Relaxed structures from a DFT study of Ge on Al's site next to Zn on Al's site in Al2O3 (R-3c)

They can include metastable forms and reference structures, such as a clean host or a free molecule. Learned potentials proposed many of the starting structures, and made any amorphous part.

A periodic cell (Al74GeO114Zn), relaxed in DD-r2SCAN (32.2% exact exchange):
190
Lattice="4.7188 10.8976 -4.2966 7.0782 -9.5354 -4.2966 -11.797 -1.3622 -4.2966" pbc="T T T"
O -0.733 -1.468 -11.815
O 1.635 0.115 -11.818
O -0.918 1.345 -11.84
Al 0.004 -0.001 -10.981
Al -0.007 -2.718 -10.502
Al -2.359 1.319 -10.51
Al 2.356 1.363 -10.5
O -1.638 -5.339 -9.664
O -3.802 -4.084 -9.675
O 0.908 -4.084 -9.668
O -1.638 -2.836 -9.666
O -3.997 -1.255 -9.67
O 0.72 -1.249 -9.665
O 5.441 -1.249 -9.666
O -1.447 -0.014 -9.669
O 3.271 0.008 -9.659
O -3.997 1.243 -9.677
O 0.718 1.253 -9.67
O 5.445 1.254 -9.667
O -1.609 2.793 -9.746
O 3.087 2.836 -9.673
O -3.855 4.083 -9.746
O 0.921 4.09 -9.677
O -1.615 5.383 -9.746
O 3.07 -2.819 -9.639
Al -4.716 -5.436 -8.849
Al 0.001 -5.449 -8.833
Al -2.364 -1.369 -8.825
Al 2.353 -1.353 -8.823
Al 7.077 -1.364 -8.833
Al -4.706 2.719 -8.826
Al -0.003 2.738 -8.826
Al 4.718 2.722 -8.831
Al -2.371 6.801 -8.826
Al -4.717 -8.19 -8.367
Al -2.357 -4.089 -8.358
Al 2.361 -4.079 -8.357
Al -4.725 0 -8.352
Al -0.002 0.005 -8.356
Al 4.719 -0.001 -8.356
Al 9.433 -0.002 -8.358
Al 2.361 4.081 -8.352
Al -4.716 8.177 -8.352
Zn -2.36 4.086 -8.091
O -0.919 -9.524 -7.517
O -3.09 -8.282 -7.522
O -5.461 -6.712 -7.517
O -0.723 -6.699 -7.521
O -3.278 -5.458 -7.526
O 1.447 -5.447 -7.523
O -5.425 -4.192 -7.543
O -0.724 -4.197 -7.521
O 3.997 -4.197 -7.52
O -3.082 -2.625 -7.518
O 1.634 -2.615 -7.509
O 6.356 -2.617 -7.523
O -5.636 -1.366 -7.521
O -0.914 -1.363 -7.518
O 3.805 -1.36 -7.512
O 8.523 -1.361 -7.521
O -3.088 -0.134 -7.516
O 1.634 -0.114 -7.516
O 6.356 -0.112 -7.521
O -5.486 1.45 -7.524
O -0.731 1.475 -7.529
O 4.008 1.47 -7.517
O 8.709 1.481 -7.526
O -3.363 2.595 -7.488
O 1.486 2.698 -7.524
O 6.169 2.729 -7.522
O -5.436 3.981 -7.529
O -0.567 3.964 -7.488
O 4 3.975 -7.521
O 8.714 3.998 -7.517
O -7.802 5.559 -7.518
O 1.659 5.566 -7.516
O -3.15 5.701 -7.488
O -5.651 6.827 -7.516
O -0.913 6.803 -7.529
O -3.081 8.112 -7.524
Al -2.355 -6.817 -6.682
Al 2.358 -6.81 -6.69
Al -4.721 -2.72 -6.684
Al -0.003 -2.724 -6.684
Al 4.72 -2.724 -6.69
Al 9.439 -2.723 -6.684
Al -2.362 1.336 -6.677
Al -7.093 1.354 -6.683
Al 2.372 1.354 -6.683
Al 7.07 1.361 -6.682
Al 4.715 5.445 -6.684
Al -4.74 5.463 -6.677
Al 0.023 5.459 -6.677
Al -2.36 9.551 -6.683
Ge -7.079 -6.811 -6.592
Al 2.362 -9.535 -6.204
Al -4.683 -5.426 -6.213
Al -0.004 -5.449 -6.212
Al 4.718 -5.449 -6.216
Al -7.078 -1.366 -6.204
Al -2.363 -1.371 -6.205
Al 2.358 -1.366 -6.204
Al 7.079 -1.36 -6.212
Al -9.441 2.727 -6.204
Al -4.725 2.699 -6.205
Al 0.024 2.732 -6.205
Al 4.721 2.726 -6.204
Al -2.379 6.828 -6.205
Al 2.368 6.813 -6.205
Al 7.04 6.831 -6.213
O 3.086 -8.057 -5.365
O 0.913 -6.811 -5.376
O 5.63 -6.812 -5.374
O -1.634 -5.558 -5.373
O 3.083 -5.557 -5.374
O 7.793 -5.559 -5.365
O -8.723 -3.971 -5.38
O -3.984 -3.971 -5.372
O 0.718 -3.975 -5.378
O 5.443 -3.978 -5.374
O -6.165 -2.729 -5.374
O -1.444 -2.725 -5.37
O 3.276 -2.731 -5.365
O -8.719 -1.469 -5.376
O -3.998 -1.477 -5.369
O 0.723 -1.473 -5.367
O 5.441 -1.473 -5.376
O -6.363 0.105 -5.363
O -1.637 0.104 -5.371
O 3.082 0.106 -5.37
O -8.528 1.364 -5.37
O 0.916 1.36 -5.369
O 5.631 1.357 -5.376
O -6.359 2.612 -5.369
O -1.638 2.615 -5.382
O 3.089 2.611 -5.363
O -3.995 4.197 -5.382
O 5.445 4.199 -5.374
O -1.446 5.447 -5.382
O 3.277 5.449 -5.369
O 0.728 6.703 -5.371
O 5.43 6.708 -5.372
O 3.081 8.285 -5.37
O 0.913 9.536 -5.367
O -3.813 1.344 -5.342
O 0.742 4.199 -5.342
Al 4.728 -8.182 -4.552
Al 2.346 -4.091 -4.552
Al -2.352 -4.087 -4.529
Al -9.436 0 -4.534
Al -4.724 -0.009 -4.526
Al -0.001 0.001 -4.537
Al 4.717 0.001 -4.534
Al -2.36 4.086 -4.544
Al 2.369 4.087 -4.526
Al 4.714 8.18 -4.529
Al 2.344 -6.805 -4.071
Al -4.723 -2.729 -4.059
Al 0 -2.72 -4.062
Al 4.732 -2.715 -4.071
Al -7.078 1.363 -4.059
Al -2.367 1.36 -4.06
Al 2.357 1.362 -4.059
Al 0.005 5.443 -4.06
Al 4.723 5.448 -4.059
O 1.623 -5.327 -3.246
O -0.906 -4.081 -3.222
O 3.824 -4.097 -3.22
O -3.082 -2.834 -3.222
O 1.646 -2.834 -3.23
O -5.438 -1.252 -3.219
O -0.723 -1.253 -3.224
O 3.998 -1.259 -3.225
O -3.272 -0.002 -3.213
O 1.443 -0.001 -3.224
O 3.988 1.242 -3.22
O -5.445 1.251 -3.215
O -0.726 1.252 -3.226
O -3.083 2.836 -3.224
O 1.638 2.833 -3.215
O -0.915 4.085 -3.224
O 3.802 4.09 -3.219
O 1.637 5.341 -3.213
Al -2.36 -1.365 -2.388
Al 2.362 -1.355 -2.385
Al -0.001 2.723 -2.394
Al 0.001 -0.003 -1.915
O 0.911 -1.361 -1.077
O -1.637 -0.115 -1.081
O 0.722 1.472 -1.079

A periodic cell (Al74GeO114Zn, charge -2), relaxed in DD-r2SCAN (32.2% exact exchange):
190
Lattice="4.7188 10.8976 -4.2966 7.0782 -9.5354 -4.2966 -11.797 -1.3622 -4.2966" pbc="T T T"
O -0.727 -1.467 -11.81
O 1.636 0.109 -11.825
O -0.915 1.363 -11.822
Al 0.001 0.002 -10.98
Al 0 -2.722 -10.499
Al -2.357 1.366 -10.502
Al 2.366 1.361 -10.516
O -3.809 -4.081 -9.663
O 0.927 -4.078 -9.662
O -1.632 -2.789 -9.674
O 3.08 -2.83 -9.676
O -3.979 -1.245 -9.68
O 0.727 -1.247 -9.673
O 5.436 -1.247 -9.675
O -1.438 0.011 -9.671
O 3.27 -0.001 -9.672
O -3.979 1.256 -9.667
O 0.726 1.255 -9.683
O 5.438 1.253 -9.665
O -1.636 2.836 -9.668
O 3.082 2.835 -9.681
O -3.801 4.086 -9.667
O 0.915 4.079 -9.675
O -1.641 5.342 -9.661
O -1.576 -5.209 -9.639
Al -4.742 -5.432 -8.823
Al 0.012 -5.446 -8.833
Al 2.361 -1.356 -8.832
Al 7.07 -1.358 -8.829
Al -2.353 -1.349 -8.832
Al -4.707 2.718 -8.829
Al 0.004 2.72 -8.828
Al 4.713 2.725 -8.829
Al -2.362 6.814 -8.832
Al -4.734 -8.161 -8.352
Al -2.335 -4.081 -8.365
Al 2.353 -4.078 -8.358
Al 0.012 0.007 -8.351
Al -2.353 4.093 -8.355
Al 2.358 4.074 -8.354
Al -4.73 8.166 -8.362
Al -4.723 -0.017 -8.341
Al 4.707 0.008 -8.346
Al 9.435 0 -8.349
O 3.81 -1.388 -7.56
O 4.011 3.996 -7.557
O -0.908 -9.556 -7.501
O -3.077 -8.285 -7.539
O -5.465 -6.706 -7.482
O -0.72 -6.71 -7.539
O -3.271 -5.452 -7.526
O 1.447 -5.448 -7.522
O -5.446 -4.215 -7.515
O -0.707 -4.19 -7.499
O 3.968 -4.184 -7.514
O -3.048 -2.626 -7.514
O 1.632 -2.614 -7.524
O 6.345 -2.603 -7.527
O -5.513 -1.451 -7.539
O -0.904 -1.354 -7.518
O 8.517 -1.339 -7.514
O -7.398 -0.124 -7.491
O -3.071 -0.111 -7.519
O 1.64 -0.111 -7.532
O 6.35 -0.104 -7.523
O -5.373 1.498 -7.511
O -0.736 1.478 -7.542
O 3.997 1.488 -7.534
O 8.713 1.478 -7.52
O -3.248 2.739 -7.514
O 1.437 2.717 -7.532
O 6.17 2.727 -7.528
O -5.427 3.986 -7.524
O -0.725 3.984 -7.531
O 8.707 3.978 -7.515
O -7.782 5.568 -7.522
O -3.086 5.562 -7.522
O 1.636 5.556 -7.536
O -5.627 6.811 -7.507
O -0.924 6.808 -7.529
O -3.087 8.063 -7.527
Al -7.089 -6.81 -6.675
Al -2.355 -6.814 -6.695
Al 2.351 -6.811 -6.681
Al -4.677 -2.761 -6.684
Al 0.003 -2.723 -6.675
Al 4.716 -2.715 -6.685
Al 9.444 -2.725 -6.691
Al -7.035 1.397 -6.687
Al -2.349 1.363 -6.683
Al 7.076 1.367 -6.677
Al 4.714 5.449 -6.688
Al -4.718 5.452 -6.681
Al -0.002 5.454 -6.688
Al -2.356 9.528 -6.676
Al 2.369 1.361 -6.597
Al 2.346 -9.529 -6.201
Al -4.725 -5.469 -6.209
Al -0.003 -5.446 -6.213
Al 4.691 -5.432 -6.206
Al -2.35 -1.367 -6.209
Al 2.361 -1.361 -6.221
Al 7.084 -1.358 -6.206
Al -7.003 -1.346 -6.213
Al -4.696 2.729 -6.21
Al 0.008 2.735 -6.208
Al 4.713 2.737 -6.21
Al -2.364 6.815 -6.21
Al 2.35 6.809 -6.208
Al 7.072 6.799 -6.209
Zn -9.459 2.734 -6.063
O 3.165 0.055 -5.491
O 3.074 2.713 -5.458
O 3.071 -8.063 -5.364
O 0.91 -6.811 -5.38
O 5.572 -6.826 -5.375
O -1.639 -5.564 -5.384
O 3.068 -5.557 -5.368
O -8.716 -3.99 -5.372
O -3.993 -3.995 -5.377
O 0.722 -3.985 -5.366
O 5.413 -3.964 -5.363
O -6.15 -2.735 -5.367
O -1.449 -2.738 -5.379
O 3.261 -2.727 -5.372
O -8.709 -1.49 -5.4
O -3.967 -1.49 -5.35
O 0.709 -1.494 -5.385
O 5.448 -1.476 -5.377
O -1.645 0.109 -5.374
O -8.427 1.237 -5.368
O 0.849 1.33 -5.429
O -3.787 1.368 -5.363
O 5.663 1.37 -5.394
O -6.335 2.621 -5.376
O -1.635 2.626 -5.369
O -3.993 4.203 -5.371
O 0.702 4.241 -5.415
O 5.473 4.205 -5.398
O -1.465 5.462 -5.375
O 3.288 5.471 -5.395
O 0.694 6.735 -5.414
O 5.447 6.7 -5.37
O 3.065 8.276 -5.358
O 0.903 9.543 -5.368
O 7.634 -5.563 -5.31
O -6.272 0.087 -5.31
Al -9.432 -0.02 -4.558
Al 4.703 -8.18 -4.531
Al -2.357 -4.096 -4.536
Al 2.35 -4.084 -4.53
Al -4.679 -0.009 -4.516
Al -0.011 -0.017 -4.54
Al 4.712 0.019 -4.55
Al -2.363 4.099 -4.53
Al 2.349 4.142 -4.501
Al 4.708 8.158 -4.521
Al 2.353 -6.812 -4.059
Al -4.723 -2.73 -4.06
Al -0.013 -2.719 -4.051
Al 4.71 -2.71 -4.064
Al -7.063 1.324 -4.07
Al -2.355 1.371 -4.057
Al 4.728 5.439 -4.07
Al 0 5.461 -4.068
Ge 2.305 1.454 -3.757
O 1.396 3.07 -3.303
O 3.862 4.06 -3.303
O 1.634 5.486 -3.333
O 1.638 -5.346 -3.224
O -0.918 -4.089 -3.231
O 3.802 -4.085 -3.221
O -3.101 -2.852 -3.223
O 1.629 -2.871 -3.215
O -5.43 -1.265 -3.201
O -0.834 -1.302 -3.237
O 3.994 -1.247 -3.23
O 1.248 -0.26 -3.19
O -3.281 0.009 -3.213
O -5.438 1.254 -3.204
O -0.743 1.25 -3.214
O -3.101 2.839 -3.226
O -0.98 4.129 -3.218
Al -2.401 -1.38 -2.381
Al 2.36 -1.393 -2.383
Al -0.07 2.771 -2.363
Al -0.034 -0.043 -1.907
O -1.654 -0.119 -1.063
O 0.722 1.467 -1.104
O 0.896 -1.389 -1.026

A periodic cell (Al74GeO114Zn, charge +1, net moment 1 μB), relaxed in r2SCAN:
190
Lattice="4.7594 10.9914 -4.332 7.1392 -9.6175 -4.332 -11.8986 -1.3739 -4.332" pbc="T T T"
O -0.724 -1.479 -11.921
O 1.651 0.108 -11.916
O -0.924 1.372 -11.915
Al -0.002 0.001 -11.071
Al 0.002 -2.741 -10.583
Al -2.384 1.376 -10.586
Al 2.385 1.373 -10.585
O -3.835 -4.123 -9.752
O -1.65 -2.812 -9.751
O 0.732 1.266 -9.75
O 0.923 4.121 -9.753
O -1.591 -5.256 -9.716
O 0.939 -4.106 -9.742
O 3.117 -2.855 -9.743
O -4.038 -1.26 -9.744
O 0.731 -1.256 -9.749
O 5.491 -1.265 -9.745
O -1.457 0.011 -9.745
O 3.303 -0.002 -9.744
O -4.035 1.262 -9.746
O 5.491 1.261 -9.747
O -1.654 2.858 -9.746
O 3.109 2.86 -9.75
O -3.84 4.119 -9.744
O -1.652 5.383 -9.743
Al -4.769 -5.473 -8.894
Al 0.016 -5.475 -8.897
Al -2.382 -1.36 -8.908
Al 2.381 -1.375 -8.913
Al 7.142 -1.372 -8.904
Al -4.758 2.747 -8.901
Al -0.003 2.749 -8.917
Al 4.761 2.748 -8.917
Al -2.378 6.861 -8.899
Al -4.773 -8.247 -8.407
Al -2.361 -4.107 -8.417
Al 2.384 -4.117 -8.42
Al -4.756 0.005 -8.423
Al -0.005 -0.001 -8.427
Al 4.766 -0.006 -8.426
Al 9.519 -0.002 -8.419
Al -2.382 4.121 -8.42
Al 2.38 4.128 -8.432
Al -4.756 8.235 -8.412
O -0.919 -9.625 -7.57
O -3.107 -8.355 -7.596
O -5.496 -6.758 -7.571
O -0.734 -6.755 -7.59
O -3.303 -5.497 -7.594
O 1.46 -5.493 -7.58
O -5.493 -4.23 -7.58
O -0.719 -4.219 -7.553
O 4.032 -4.233 -7.578
O -3.11 -2.633 -7.58
O 1.652 -2.633 -7.577
O 6.406 -2.637 -7.583
O -5.692 -1.369 -7.579
O -0.922 -1.366 -7.575
O 3.837 -1.367 -7.569
O 8.599 -1.374 -7.58
O -3.112 -0.109 -7.583
O 1.652 -0.115 -7.587
O 6.411 -0.113 -7.58
O -5.491 1.483 -7.579
O -0.725 1.486 -7.576
O 4.033 1.482 -7.586
O 8.79 1.484 -7.579
O -3.303 2.747 -7.579
O 6.216 2.745 -7.581
O 1.456 2.751 -7.589
O -5.487 4.013 -7.58
O -0.73 4.01 -7.585
O 4.026 4.002 -7.576
O 8.787 4.009 -7.579
O -7.864 5.615 -7.585
O -3.108 5.606 -7.578
O 1.651 5.608 -7.585
O -5.679 6.872 -7.582
O -0.919 6.868 -7.578
O -3.106 8.13 -7.58
Al 2.377 1.374 -6.808
Al -7.144 -6.871 -6.735
Al -2.381 -6.867 -6.747
Al 2.378 -6.869 -6.738
Al -4.755 -2.752 -6.738
Al -0.002 -2.741 -6.734
Al 4.76 -2.748 -6.739
Al 9.535 -2.735 -6.72
Al -7.125 1.389 -6.72
Al -2.383 1.373 -6.742
Al 7.143 1.37 -6.741
Al -4.758 5.499 -6.736
Al 0.003 5.494 -6.749
Al 4.753 5.495 -6.746
Al -2.375 9.612 -6.737
Al 2.38 -9.62 -6.255
Al -4.762 -5.499 -6.252
Al -0.001 -5.487 -6.253
Al 4.753 -5.493 -6.254
Al -2.386 -1.379 -6.262
Al 2.372 -1.393 -6.268
Al 7.148 -1.377 -6.26
Al 4.775 2.745 -6.271
Al -4.758 2.753 -6.253
Al -0.011 2.759 -6.27
Al -2.377 6.868 -6.254
Al 2.382 6.872 -6.261
Al 7.138 6.86 -6.254
Al -7.131 -1.398 -6.236
Zn -9.508 2.772 -6.159
O 3.104 -8.133 -5.414
O 0.918 -6.868 -5.417
O 5.667 -6.88 -5.422
O -1.652 -5.607 -5.416
O 3.106 -5.607 -5.413
O 7.766 -5.621 -5.408
O -8.789 -4.017 -5.412
O -4.03 -4.013 -5.418
O 0.733 -4.008 -5.405
O 5.481 -4.009 -5.411
O -6.215 -2.759 -5.412
O -1.458 -2.741 -5.407
O 3.3 -2.744 -5.41
O -8.788 -1.496 -5.42
O -4.035 -1.488 -5.418
O 0.731 -1.484 -5.413
O 5.495 -1.492 -5.417
O -6.406 0.1 -5.427
O -1.666 0.108 -5.419
O 3.12 0.116 -5.413
O -8.547 1.283 -5.405
O 0.92 1.338 -5.44
O -3.841 1.375 -5.413
O 5.675 1.372 -5.414
O -6.418 2.639 -5.418
O -1.649 2.632 -5.413
O 3.093 2.631 -5.427
O -4.03 4.233 -5.413
O 0.726 4.233 -5.427
O 5.486 4.229 -5.414
O -1.46 5.491 -5.416
O 3.304 5.498 -5.422
O 0.73 6.758 -5.416
O 5.488 6.761 -5.416
O 3.11 8.357 -5.419
O 0.922 9.616 -5.415
Al 4.747 -8.249 -4.568
Al -2.38 -4.121 -4.577
Al 2.38 -4.124 -4.571
Al -9.53 -0.025 -4.559
Al -4.755 -0.004 -4.573
Al -0.045 -0.028 -4.585
Al 4.8 -0.023 -4.578
Al -2.386 4.117 -4.575
Al 2.369 4.152 -4.567
Al 4.758 8.251 -4.574
Al 2.378 -6.87 -4.09
Al -4.758 -2.751 -4.088
Al 0.003 -2.759 -4.087
Al 4.753 -2.755 -4.088
Al -7.135 1.372 -4.068
Al -2.39 1.374 -4.091
Ge 2.373 1.361 -4.115
Al -0.032 5.497 -4.103
Al 4.773 5.521 -4.101
O -5.488 -1.264 -3.251
O 4.032 -1.257 -3.25
O 1.476 -0.013 -3.269
O -0.728 1.245 -3.257
O 4.019 1.273 -3.27
O 1.596 2.807 -3.345
O -0.924 4.117 -3.252
O 3.867 4.096 -3.308
O 1.648 5.422 -3.302
O 1.647 -5.389 -3.245
O -0.923 -4.123 -3.25
O 3.834 -4.123 -3.245
O -3.109 -2.86 -3.249
O 1.652 -2.86 -3.245
O -0.719 -1.262 -3.247
O -3.301 -0.003 -3.249
O -5.487 1.261 -3.25
O -3.11 2.858 -3.249
Al -2.385 -1.377 -2.406
Al 2.394 -1.402 -2.389
Al -0.019 2.735 -2.411
Al -0.022 -0.003 -1.908
O 0.925 -1.369 -1.093
O -1.659 -0.111 -1.082
O 0.733 1.481 -1.1

A periodic cell (Al74GeO114Zn), relaxed in r2SCAN:
190
Lattice="4.7594 10.9914 -4.332 7.1392 -9.6175 -4.332 -11.8986 -1.3739 -4.332" pbc="T T T"
O -0.739 -1.481 -11.912
O 1.649 0.115 -11.915
O -0.926 1.356 -11.938
Al 0.004 -0.001 -11.074
Al -0.007 -2.741 -10.587
Al -2.38 1.328 -10.595
Al 2.376 1.375 -10.584
O -3.834 -4.119 -9.755
O -4.032 1.253 -9.756
O -1.624 2.811 -9.822
O 3.113 2.86 -9.753
O -3.893 4.122 -9.822
O 0.93 4.125 -9.756
O -1.624 5.432 -9.822
O -1.652 -5.385 -9.744
O 0.916 -4.119 -9.748
O -1.652 -2.861 -9.746
O 3.096 -2.844 -9.718
O -4.031 -1.266 -9.749
O 0.726 -1.259 -9.745
O 5.488 -1.259 -9.745
O -1.46 -0.014 -9.749
O 3.3 0.008 -9.739
O 0.725 1.264 -9.75
O 5.491 1.265 -9.747
Al -4.757 -5.482 -8.925
Al 0.001 -5.496 -8.908
Al -2.385 -1.381 -8.9
Al 2.374 -1.365 -8.898
Al 7.137 -1.375 -8.908
Al -4.745 2.743 -8.901
Al 4.758 2.746 -8.905
Al -0.004 2.763 -8.901
Al -2.392 6.859 -8.901
Al -4.758 -8.262 -8.434
Al -2.376 -4.124 -8.425
Al 2.381 -4.114 -8.424
Al -4.766 0 -8.418
Al -0.002 0.005 -8.423
Al 4.76 -0.001 -8.423
Al 9.514 -0.002 -8.425
Al 2.381 4.116 -8.418
Al -4.757 8.248 -8.418
Zn -2.38 4.122 -8.142
O -0.927 -9.606 -7.579
O -3.115 -8.354 -7.584
O -5.499 -6.77 -7.579
O -0.729 -6.757 -7.583
O -3.305 -5.504 -7.588
O 1.459 -5.494 -7.585
O -5.471 -4.228 -7.606
O -0.73 -4.234 -7.583
O 4.031 -4.234 -7.582
O -3.108 -2.647 -7.58
O 1.648 -2.637 -7.571
O 6.411 -2.64 -7.585
O -5.685 -1.378 -7.583
O -0.922 -1.375 -7.58
O 3.838 -1.371 -7.574
O 8.597 -1.374 -7.583
O -3.114 -0.135 -7.578
O 1.649 -0.115 -7.578
O 6.411 -0.113 -7.583
O -5.532 1.462 -7.586
O -0.737 1.488 -7.591
O 4.042 1.483 -7.579
O 8.784 1.492 -7.588
O 1.499 2.722 -7.586
O 6.221 2.753 -7.584
O -5.483 4.015 -7.591
O 4.034 4.009 -7.583
O 8.785 4.025 -7.579
O -7.87 5.607 -7.58
O 1.673 5.614 -7.578
O -5.7 6.885 -7.578
O -0.921 6.862 -7.591
O -3.108 8.181 -7.586
O -3.392 2.617 -7.549
O -0.571 3.998 -7.549
O -3.178 5.75 -7.549
Al -2.375 -6.877 -6.739
Al 2.378 -6.869 -6.748
Al -4.761 -2.744 -6.742
Al -0.003 -2.747 -6.742
Al 4.76 -2.748 -6.748
Al 9.52 -2.747 -6.742
Al -2.381 1.348 -6.734
Al -7.153 1.366 -6.741
Al 2.393 1.366 -6.741
Al 7.13 1.373 -6.739
Al -4.782 5.51 -6.734
Al 0.023 5.508 -6.734
Al 4.756 5.492 -6.742
Al -2.38 9.633 -6.741
Ge -7.14 -6.87 -6.643
Al 2.382 -9.617 -6.254
Al -4.721 -5.473 -6.263
Al -0.004 -5.496 -6.261
Al 4.759 -5.496 -6.264
Al -7.139 -1.378 -6.252
Al -2.383 -1.383 -6.255
Al 2.378 -1.377 -6.254
Al 7.14 -1.372 -6.261
Al -9.522 2.75 -6.254
Al -4.766 2.723 -6.254
Al 0.024 2.755 -6.253
Al 4.761 2.75 -6.252
Al -2.399 6.887 -6.254
Al 2.388 6.871 -6.255
Al 7.099 6.892 -6.263
O 3.112 -8.127 -5.41
O 0.921 -6.87 -5.42
O 5.678 -6.87 -5.418
O -1.648 -5.606 -5.417
O 3.109 -5.605 -5.418
O 7.861 -5.607 -5.41
O -8.798 -4.005 -5.424
O -4.018 -4.005 -5.417
O 0.724 -4.008 -5.423
O 5.489 -4.013 -5.418
O -6.218 -2.752 -5.418
O 3.304 -2.754 -5.41
O -1.457 -2.748 -5.414
O -8.794 -1.482 -5.421
O -4.033 -1.49 -5.413
O 0.729 -1.485 -5.412
O 5.488 -1.485 -5.42
O -6.417 0.106 -5.407
O -1.651 0.105 -5.416
O 3.109 0.107 -5.415
O -8.601 1.375 -5.415
O -3.845 1.355 -5.386
O 0.924 1.372 -5.413
O 5.679 1.369 -5.421
O -6.414 2.634 -5.413
O -1.652 2.637 -5.427
O 3.116 2.633 -5.407
O -4.03 4.233 -5.427
O 0.748 4.236 -5.386
O 5.491 4.235 -5.418
O -1.459 5.494 -5.427
O 3.305 5.496 -5.413
O 0.734 6.761 -5.416
O 5.476 6.766 -5.417
O 3.108 8.356 -5.414
O 0.921 9.618 -5.412
Al 4.769 -8.253 -4.593
Al -2.372 -4.122 -4.568
Al 2.366 -4.126 -4.593
Al -9.517 0 -4.573
Al -4.765 -0.01 -4.566
Al -0.001 0.001 -4.576
Al 4.758 0.002 -4.573
Al -2.38 4.122 -4.583
Al 2.39 4.122 -4.566
Al 4.755 8.251 -4.568
Al 2.362 -6.863 -4.103
Al -4.763 -2.752 -4.091
Al 0 -2.744 -4.093
Al 4.773 -2.737 -4.103
Al -7.139 1.375 -4.091
Al -2.388 1.371 -4.092
Al 2.378 1.374 -4.091
Al 0.005 5.49 -4.092
Al 4.764 5.495 -4.091
O 1.637 -5.372 -3.274
O 1.659 -2.858 -3.256
O -0.729 -1.263 -3.251
O 4.032 -1.269 -3.252
O 1.455 -0.001 -3.251
O -0.733 1.263 -3.253
O -3.11 2.86 -3.25
O -0.923 4.121 -3.25
O -0.914 -4.116 -3.248
O 3.852 -4.126 -3.247
O -3.109 -2.859 -3.248
O -5.485 -1.263 -3.246
O -3.301 -0.002 -3.239
O -5.492 1.261 -3.242
O 4.022 1.253 -3.247
O 1.653 2.857 -3.242
O 3.835 4.125 -3.246
O 1.651 5.387 -3.239
Al -2.38 -1.377 -2.41
Al 2.382 -1.366 -2.407
Al -0.001 2.746 -2.416
Al 0.001 -0.003 -1.929
O 0.918 -1.372 -1.085
O -1.651 -0.116 -1.091
O 0.728 1.485 -1.088
